First-principles data

With HSE06 on r²SCAN geometries, we obtain for an In atom (with a share of the trapped electrons; neighbours O at 2.15, 2.20, 2.20, 2.21 and 2.56 Å; nearest metal In at 2.80 Å; 4.25 Å from the defect) at interstitial H (charge -1; as a hydroxyl; nearest metals Ga at 2.3 Å, Ga at 2.8 Å, In at 3.3 Å, In at 3.3 Å and In at 3.6 Å) in a-InGaZnO$_4$ (cooling rate 270 K/ps) (remark: such values missed their lab check, which had only other elements; a learned potential made the glass; metals trap two of the electrons, and in HSE06 such forms are almost never as stable as charge +1; the sign means little, as η is near 1) a quadrupole coupling C_Q of ¹¹⁵In of -114 MHz and a field-gradient asymmetry η of 0.94.